DFT results

Q: What does DFT-r2SCAN give for ScInMoO6 (No. 30) (elements: In and Sc)?
A: The lowest In–Sc antisite pair formation energy is -0.21 eV.